Calculated properties

Compound  System  Theory  Result
intermediate of the gas-phase ligand exchange Ir(EtCp)(chd) + AlH3 → IrH(chd) + AlH2(EtCp)  singlet, with both the old and the new bonds; chd: 1,3-cyclohexadiene  ωB97X-D3(BJ)  Ir-C bond length (bond that breaks during the reaction) 2.33 Å; Mayer bond order (MBO) of the Ir–C bond cleaved during the reaction 0.83; Al-H bond length (bond that breaks during the reaction) 1.91 Å; Mayer bond order (MBO) of the Al–H bond cleaved during the reaction 0.39; Ir–H separation for the bond created by the reaction 1.68 Å; Ir-H MBO (bond formed on reaction) 0.55
gas-phase ligand exchange Ir(MeCp)(cod) + AlH3 → IrH(cod) + AlH2(MeCp)  cod: 1,5-cyclooctadiene  ωB97X-D3(BJ)  length of the first reactant's iridium–carbon bond undergoing reaction 2.20 Å; first-reactant Mayer bond order for the Ir–C bond that undergoes reaction 1.95; q_Hirshfeld(Ir) in the first reactant 0.19 e; Al–H interatomic distance for the bond undergoing reaction in the second reactant 1.59 Å; Mayer bond index for the Al-H bond that reacts in the second reactant 0.95; Al Hirshfeld charge (reactant 2) 0.49 e
gas-phase ligand exchange Ir(MeCp)(cod) + Al(CH3)3 → Ir(CH3)(cod) + Al(MeCp)(CH3)2  cod: 1,5-cyclooctadiene  ωB97X-D3(BJ)  length of the first reactant's iridium–carbon bond undergoing reaction 2.20 Å; first-reactant Mayer bond order for the Ir–C bond that undergoes reaction 1.95; q_Hirshfeld(Ir) in the first reactant 0.19 e; Al–C interatomic distance for the bond undergoing reaction in the second reactant 1.96 Å; Mayer bond index for the Al-C bond that reacts in the second reactant 1.05; Al Hirshfeld charge (reactant 2) 0.59 e
transition state of the gas-phase ligand exchange IrCp(CO)2 + AlCl3 → IrCl(CO)2 + AlCpCl2  reaction step 2 of 2 on the singlet potential energy surface  ωB97X-D3(BJ)  Ir-C bond length (bond that breaks during the reaction) 2.70 Å; Mayer bond order (MBO) of the Ir–C bond cleaved during the reaction 0.33; Al-Cl bond length (bond that breaks during the reaction) 2.22 Å; Mayer bond order (MBO) of the Al–Cl bond cleaved during the reaction 0.82; Ir–Cl separation for the bond created by the reaction 2.42 Å; Ir-Cl MBO (bond formed on reaction) 0.41